DFT results

With PBEsol, we obtain for tetragonal Ge5SiN8 [I-4] (+1.2% biaxial strain in the (001) plane) a lattice constant a of 6.851 Å, a lattice constant c of 6.622 Å, a density of 5.378 g/cm³, a mean distance to the nearest neighbour of 1.811 Å, a shortest distance from N to its first shell of neighbours of 1.760 Å and a longest distance from N to its first shell of neighbours of 1.871 Å. Calculations on W4S5Se3 [Pm] (-1% biaxial strain in the (001) plane) with PBE+D3(BJ) yield a lattice constant a of 5.484 Å, a lattice constant b of 3.167 Å, a lattice constant c of 12.45 Å, a density of 8.698 g/cm³, a mean distance to the nearest neighbour of 2.433 Å and a shortest distance from Se to its first shell of neighbours of 2.518 Å. Calculations on Li4CaMgSi2 [R3m] with PBEsol yield a lattice constant a of 4.490 Å, a lattice constant c of 25.14 Å, a density of 1.684 g/cm³, a mean distance to the nearest neighbour of 2.658 Å, a shortest distance from Ca to its first shell of neighbours of 2.840 Å and a longest distance from Ca to its first shell of neighbours of 3.353 Å. Calculations on tetragonal Cu2AlGaS4 [I-4] (-2% biaxial strain in the (001) plane) with PBE yield a lattice constant a of 5.247 Å, a lattice constant c of 10.84 Å, a density of 3.919 g/cm³, a mean distance to the nearest neighbour of 2.288 Å, a shortest distance from Ga to its first shell of neighbours of 2.311 Å and a longest distance from Ga to its first shell of neighbours of 2.311 Å. With PBEsol, we obtain for orthorhombic HfZrTi2Si8 [C222] a lattice constant a of 4.912 Å, a lattice constant b of 8.721 Å, a lattice constant c of 8.404 Å, a density of 5.443 g/cm³, a mean distance to the nearest neighbour of 2.585 Å and a shortest distance from Ti to its first shell of neighbours of 2.609 Å. Calculations on orthorhombic CaCrBO4 [Ccc2] with PBE+U yield a lattice constant a of 8.412 Å, a lattice constant b of 16.01 Å and a lattice constant c of 5.768 Å. With PBE, we obtain for Li2TaNbO6 [R3] a lattice constant a of 5.187 Å, a lattice constant c of 13.95 Å, a density of 5.879 g/cm³ and a mean distance to the nearest neighbour of 1.937 Å. Calculations on orthorhombic Sr3Ni2O5 [Immm] (-2.4% biaxial strain in the (100) plane) with PBE yield a lattice constant a of 3.640 Å, a lattice constant b of 3.733 Å, a lattice constant c of 19.88 Å, a density of 5.657 g/cm³, a mean distance to the nearest neighbour of 2.068 Å and a shortest distance from Ni to its first shell of neighbours of 1.866 Å. Calculations on trigonal GaBNAs [P3m1] with rev-vdW-DF2 yield a lattice constant a of 2.655 Å, a lattice constant c of 9.322 Å, a density of 4.946 g/cm³, a mean distance to the nearest neighbour of 2.094 Å, a shortest distance from Ga to its first shell of neighbours of 2.655 Å and a longest distance from Ga to its first shell of neighbours of 2.906 Å. Calculations on Dy3NiSi2 [Pnma] with PBE yield a lattice constant a of 11.27 Å, a lattice constant b of 4.115 Å and a lattice constant c of 11.25 Å. With PBEsol, we obtain for monoclinic Y6InAlN8 [C2/m] a lattice constant a of 21.68 Å, a lattice constant b of 3.383 Å, a lattice constant c of 5.842 Å, a density of 6.126 g/cm³, a mean distance to the nearest neighbour of 2.326 Å and a β of the conventional cell of 94.87 °. With PBE, we obtain for orthorhombic Ir5Pd3Pb2Ge2 [Pmm2] (at 4.5 GPa) a lattice constant a of 4.438 Å, a lattice constant b of 5.601 Å, a lattice constant c of 7.817 Å, a density of 15.72 g/cm³, a mean distance to the nearest neighbour of 2.543 Å and a mean distance from the Ir site to its first shell of neighbours of 2.819 Å. Calculations on TiNiSi2 [P4/mmm] with PBEsol yield a lattice constant a of 3.771 Å, a lattice constant c of 3.497 Å, a density of 5.434 g/cm³ and a mean distance to the nearest neighbour of 2.571 Å. With rev-vdW-DF2, we obtain for Ge2SbAuTe5 [P3m1] (-1% biaxial strain in the (0001) plane) a lattice constant a of 4.203 Å, a lattice constant c of 16.11 Å, a density of 7.425 g/cm³, a mean distance to the nearest neighbour of 2.933 Å, a shortest distance from Ge to its first shell of neighbours of 2.934 Å and a longest distance from Ge to its first shell of neighbours of 3.002 Å. Calculations on monoclinic GeSi5N8 [Pm] (-2.25% uniaxial strain along [001]) with PBE yield a lattice constant a of 7.730 Å, a lattice constant b of 2.964 Å, a lattice constant c of 7.567 Å, a density of 3.559 g/cm³, a mean distance to the nearest neighbour of 1.742 Å and a shortest distance from Ge to its first shell of neighbours of 1.804 Å. With rev-vdW-DF2, we obtain for trigonal GeSi4C4Sn [P3m1] (+1.5% biaxial strain in the (0001) plane) a lattice constant a of 3.138 Å, a density of 4.243 g/cm³, a mean distance to the nearest neighbour of 2.002 Å, a shortest distance from Ge to its first shell of neighbours of 2.501 Å, a longest distance from Ge to its first shell of neighbours of 2.501 Å and a strain normal to the (0001) plane of -0.374 %.